First-principles data

Q: What does r2SCAN give for BaAu4Ge2 (C2/m, #12)?
A: The bare plasma frequency ωpl is 3.82 eV, the Fermi velocity vF (rms) is 7.71 ×10⁵ m/s, the product of resistivity and mean free path is 27.6 ×10⁻¹⁶ Ω m², the minimum plasma energy ħω_p is 2.90 eV, the maximum plasma frequency is 4.32 eV and the resistivity–mean free path product along the best axis is 22.5 ×10⁻¹⁶ Ω m².

Q: What does r2SCAN give for Na2CaEuF8 (I-4m2, #119)?
A: The formation enthalpy is -3.4 eV/atom.

Task: estimate the r2SCAN result for Ca6IrAg5 (Cmmm, #65).
Answer: ε2^inter(3 eV) 4.7 and ε2^inter(5 eV) 4.4

Task: estimate the r2SCAN result for La6Mg23Se (Fm-3m, #225).
Answer: average QTAIM atomic volume of La 29.6 Å³, average QTAIM atomic volume of Mg 25.0 Å³ and average QTAIM atomic volume of Se 32.1 Å³

Task: estimate the r2SCAN result for Sr2CrPd3As4 (P-4m2, #115).
Answer: bare plasma frequency ωpl 2.57 eV, Fermi velocity vF (rms) 3.20 ×10⁵ m/s, product of resistivity and mean free path 26.4 ×10⁻¹⁶ Ω m², minimum plasma energy ħω_p 1.32 eV, maximum plasma frequency 3.01 eV and resistivity–mean free path product along the best axis 19.3 ×10⁻¹⁶ Ω m²

Task: estimate the r²SCAN shifted to the HSE06 gap result for LaZn3As3 (Pnma, #62).
Answer: computed absorption edge offset above Eg 0.52 eV, absorption threshold for vertical transitions at α = 10 μm⁻¹ 1.77 eV, optical absorption coefficient for vertical transitions at a wavelength of 589 nm 23 per μm and photovoltaic efficiency limit of a 0.5 μm film from direct optical transitions 9.2 %

Q: What does r²SCAN+U+rVV10 give for Tl2CaMnBr6 (R-3, #148)?
A: The electron effective mass m* is 0.76 mₑ.

Task: estimate the r2SCAN result for Y3MgCo2 (P4/mmm, #123).
Answer: bare plasma frequency ωpl 3.62 eV, Fermi velocity vF (rms) 5.10 ×10⁵ m/s, product of resistivity and mean free path 21.0 ×10⁻¹⁶ Ω m², minimum plasma energy ħω_p 3.21 eV, maximum plasma frequency 3.81 eV and resistivity–mean free path product along the best axis 18.8 ×10⁻¹⁶ Ω m²

Task: estimate the r2SCAN result for Nb5Cu4Si4 (I4/m).
Answer: mean interband ε″ (800–2500 nm) 38

Q: What does r2SCAN give for RhGa2Al (Cmcm, #63)?
A: The electronic density of states at the Fermi level N(EF) is 0.28 per eV per atom.

Task: estimate the r2SCAN result for MnNi6Sb (P-6m2, #187).
Answer: incompressibility 179 GPa

Q: What does r2SCAN give for In2Sn4Bi (Cmmm)?
A: The (ρλ)_max (worst transport axis) is 17.9 ×10⁻¹⁶ Ω m².

Task: estimate the r²SCAN+U result for BaLuCuFeO5 (P4mm).
Answer: largest spin magnetic moment in an atom-centered sphere 3.72 Bohr magnetons

Task: estimate the r2SCAN result for MgCdS2 (Pmn21, #31).
Answer: Bader partial charge averaged over Mg sites 1.69 e, Bader partial charge averaged over Cd sites 0.90 e and Bader partial charge averaged over S sites -1.30 e

Q: What does r2SCAN give for SrYCu2O5 (P4/mmm, #123)?
A: The mean Cu spin magnetic moment including the spin polarization it induces is 1.04 Bohr magnetons.

Q: What does r2SCAN give for ScCo6Ge6 (P-62m)?
A: The average QTAIM atomic volume of Sc is 10.3 Å³, the average QTAIM atomic volume of Co is 11.4 Å³ and the average QTAIM atomic volume of Ge is 14.7 Å³.

Task: estimate the r²SCAN+rVV10 result for AsI3 (P-31m).
Answer: density-of-states mass of conduction electrons 1.9 mₑ, effective density of states for electrons at T = 300 K 6.8e+19 per cm³, gap to the next-higher conduction band 0.01 eV, valence-band hole effective mass 1.3 mₑ, DOS effective mass m*_DOS (holes) 4.8 mₑ and Nv at 300 K 2.7e+20 per cm³

Q: What does r²SCAN+rVV10 give for Tl2GeAs2Te6 (P-3, #147)?
A: The real relative permittivity (n² − k²) at 633 nm is 16 and the absorptive part ε2 of the complex permittivity for 633 nm light is 11.

Task: estimate the r2SCAN result for LaMgCdGe2 (I-4m2).
Answer: Ge 4s orbital occupancy per atom 1.5, Ge 4s-band center vs. EF (occupied states) -8.64 eV, Ge 4p orbital occupancy per atom 3.4 and Ge 4p-band center vs. EF (occupied states) -2.79 eV

Q: What does r²SCAN shifted to the HSE06 gap give for KBaIrH6 (F-43m)?
A: The absorption threshold for vertical transitions at α = 10 μm⁻¹ is 5.31 eV, the optical absorption coefficient for vertical transitions at a wavelength of 589 nm is 0.00 per μm and the photovoltaic efficiency limit of a 0.5 μm film from direct optical transitions is 0.0 %.

Q: What does r²SCAN+rVV10 shifted to the HSE06 gap give for Hg2SiTe4 (I-42m, #121)?
A: The refractive index in the long-wavelength limit is 3.12, the high-frequency relative permittivity is 9.76, the n(589 nm) is 3.80, the optical birefringence (λ → ∞) is 0.050, the birefringence Δn at 589 nm is 0.080 and the absorption threshold for vertical transitions at α = 1 μm⁻¹ is 1.50 eV.

Q: What does r2SCAN give for Sc3ZrSi8 (Pmm2, #25)?
A: The real relative permittivity (n² − k²) at 633 nm is 1.6 and the absorptive part ε2 of the complex permittivity for 633 nm light is 23.

Task: estimate the r2SCAN result for MgHf3Ru4 (P4/mmm).
Answer: mean interband ε″ (800–2500 nm) 13

Q: What does r²SCAN+U give for MgNi2O4 (I41/amd, #141)?
A: The atomic volume is 10 Å^3/atom.